Computed values

r²SCAN-D4//ωB97X-D3(BJ) gives the gas-phase dissociative electron attachment e⁻ + Rh(NMe2)3 → Rh(NMe2)2 + NMe2⁻ (remark: not checked against measurements) a reaction threshold energy from thermochemistry at 0 K of 2.15 eV.
r²SCAN-D4/SMD//B3LYP-D4 with no outer waters and a literature proton hydration energy gives the aqueous half-reaction [Cu(C3H5NO2S)(H2O)3] + e⁻ ⇌ [Cu(C3H5NO2S)(H2O)]⁻ + 2 H2O (ligand, in any protonation state: L-cysteinate) (remark: the same calculation in ωB97M-V/SMD missed its lab check; the method's mean absolute error on like measurements is 0.26 V) a standard potential E° vs. SHE of -0.36 V.
ωB97M-V//ωB97X-D3(BJ) gives the gas-phase fragmentation of VO(OH)2⁺ to O⁺ and neutral V(OH)2 (remark: not checked against measurements) an energy change on dissociation at 0 K of 10.56 eV.
LAK + defect scattering theory gives a W dopant on a Cu site in copper dialuminide (space group I4/mcm) (remark: not checked against measurements) an orientationally averaged specific residual resistivity (dilute limit) of 19.4 μΩ cm per at.%.
r²SCAN+rVV10 gives Y-for-Zr substitution at the (010)-plane 180° ferroelectric domain wall in o-phase (Pca2_1) ZrO2 (Pbca-like wall, tetragonal mode reversed, polar layers in registry, charge state -1, defect at (0, 0, 0) in the nonpolar parent cell, one defect per 54 Å² of wall, wall motion with O passing through the cation plane) (remark: not checked against measurements; uncorrected for its images' field, which can attract the wall) a ΔE‡ of the domain-wall step through the defect, easier direction of 0.719 eV, a barrier to the wall stepping through the defect in the less favourable direction of 0.752 eV, an E_a for domain-wall motion past the defect (overall, easy direction) of 0.719 eV and an E_a for domain-wall motion past the defect (overall, hard direction) of 0.752 eV.
RPBE//r²SCAN+rVV10 predicts that the removal of one surface atom as H2O(g) on hydroxylated monoclinic HfO2(001) with 7.6×10¹⁴ bridging OH/cm², after adsorbing 7.6×10¹⁴ HCl/cm² (A = 1.05 nm² per surface cell) (remark: not checked against measurements; an upper bound) has an E_removal (easiest site found, any ligands from the surface) of 0.57 eV.
DLPNO-CCSD(T)/CBS//B3LYP-D4 plus ωB97M-V/SMD solvation gives the aqueous cleavage of the Si-H bond of Si(SiH3)F2-H (a cluster model of silicon) by OH⁻ (3 further explicit waters, etchant at 1 mol/L, associative path) (remark: this method missed its lab check) a largest free energy barrier at 25 °C measured from the reactants or any preceding minimum of 80.2 kJ mol⁻¹ and a log10 k (Eyring, per bond, k in s⁻¹, 25 °C, 1 M etchant) of -1.3.
r²SCAN ΔSCF gives the O atom (of those within 4 Å) whose 1s level changes most at an O vacancy holding one H (charge +1) in amorphous oxide with a metal composition of In:Ga:Zn = 1:3:6 (remark: not checked against measurements; a learned potential made the glass; without the cell's charged background, about 0.2 eV higher per unit of positive charge; some sites include a lasting rearrangement of the glass) an O 1s BE shift vs. the defect-free film's O mean (average of 12 sites) of 0.18 eV, a lowest of 12 site-resolved oxygen 1s binding-energy shifts, with the oxygen mean in the defect-free film taken as zero of -0.54 eV and an O 1s core-level shift (CLS) from the mean O 1s BE of the defect-free film, maximum across 12 sites of 0.89 eV.
PBEsol gives NbAu2 (space group P6/mmm) (remark: not checked against measurements; the lattice has imaginary phonons at 295 K in one or more functionals) a specific Sharvin conductance, (0001) plane of 0.641 ×10¹⁵ S/m², a specific Sharvin conductance, (10-10) plane of 0.275 ×10¹⁵ S/m², a specific Sharvin conductance, (11-20) plane of 0.281 ×10¹⁵ S/m², a specific Sharvin conductance, (10-11) plane of 0.583 ×10¹⁵ S/m² and a ballistic conductance per area, mean over all planes of 0.455 ×10¹⁵ S/m².
HSE06 ΔSCF on r²SCAN+rVV10 geometries gives a Cl atom (in BCl2; bonded to B; one of 2 alike) of reacted BCl3 (split into BCl2 (on N) and Cl (on Ga)) on GaN(10-10) (clean surface) (1.01 nm⁻² coverage) (remark: not checked against measurements; other products may be lower) an E_B(Cl 2p3/2) − E_B(Cl 2p3/2, Cl bonded to B in BCl3 gas) of -1.20 eV.
r²SCAN+rVV10 predicts that the reaction CoCp(CO)2 → CoC7H5O2* (in which the surface's Si-N bond parts; CoCp(CO)2 = dicarbonyl(cyclopentadienyl)cobalt) on amorphous Si3N4 surface with 4.3 NH2 nm⁻² and 4.3 NH nm⁻² (slab cell with a surface area of 1.16 nm²) (remark: this method missed its lab check on barriers; its edge-sharing tetrahedra may be unusually reactive; one patch of a glass that a learned potential made; the slab has a lower form) has an activation barrier from the adsorbed state of 1.53 eV and a transition-state energy referenced to the reactants at infinite separation of 0.78 eV.
r2SCAN predicts that a Zn atom (bonded to 4 O; 3.11 Å from the defect) at an O vacancy (charge +2; the missing O was bonded to 2 In, 1 Ga and 1 Zn; nearest metals Zn at 2.5 Å, In at 2.5 Å, Ga at 2.7 Å, In at 2.8 Å and Zn at 3.1 Å) in amorphous InGaZnO4 (remark: such values missed their lab check; a learned potential made the glass) has a ⁶⁷Zn quadrupole coupling constant (C_Q) of 23.0 MHz and an electric field gradient asymmetry parameter of 0.38.
transition-state theory on r²SCAN+rVV10 (no better than guessing on published processes) predicts that the initial uptake of MoCl5 after the inhibitor acetylacetone (enol) (100 Pa; a full layer wherever it stays) on bare W(110) versus amorphous Si3N4 with 4.3 NH2 and 4.3 NH per nm² (precursor at 10 Pa) (remark: this method missed its lab check on sticking probabilities; first steps on ideal surfaces, not a film's selectivity; one patch of a glass that a learned potential made; the slab has a lower form; this approach missed its lab check on selectivity; uptake on Si3N4 may be too high; uptake on W(110) is rough) has a log10 uptake rate on W(110) minus log10 uptake rate on Si3N4 at 250 °C of -0.2.
transition-state theory on optB88-vdW//r²SCAN+rVV10 predicts that the reaction [C2H3O2]* + HfCl4 → Cl* + [C2H3O2]HfCl3* at a full inhibitor layer of acetic acid (bound by AcOH → C2H3O2* + ½ H2; 7.2 per nm²) on bare platinum(111) (1.67 nm² slab cell, gas phase at 10 Pa) (remark: not checked against measurements; an inhibitor lifts off the surface, over an unknown barrier; an unconfirmed saddle; includes a rearrangement of the surface; with estimated vibrations) has a log k_b (base 10, backward reaction, s⁻¹) at 250 °C of 3.9 and a log10(forward TOF / s⁻¹) at 250 °C, without the back reaction of 4.1.
binary-encounter-Bethe (BEB) theory on Hartree-Fock orbitals with an ωB97M-V threshold gives gaseous NHEt (name: ethylaminyl radical) (remark: not checked against measurements; its ionization threshold is unsure) a total electron impact ionisation cross-section at 100 eV of 7.33 Å², a total electron impact ionisation cross-section at 200 eV of 5.91 Å², a total electron impact ionisation cross-section at 500 eV of 3.50 Å² and a total electron impact ionisation cross-section at 1000 eV of 2.13 Å².
r²SCAN+rVV10//rev-vdW-DF2 predicts that an adlayer of Me-amd on Ni/Si-terminated NiSi(111) (1.16 nm² cell, Me-amd: N,N'-dimethylacetamidinate) (remark: not checked against measurements) has a mean formation energy per adsorbate at 0.9 per nm², referenced to CH4(g), NH3(g) and H2(g) of 2.70 eV, a mean formation energy per adsorbate at 1.7 per nm², referenced to CH4(g), NH3(g) and H2(g) of 2.90 eV, a mean formation energy per adsorbate at 2.6 per nm², referenced to CH4(g), NH3(g) and H2(g) of 2.99 eV and a mean formation energy per adsorbate at 3.5 per nm², referenced to CH4(g), NH3(g) and H2(g) of 3.42 eV.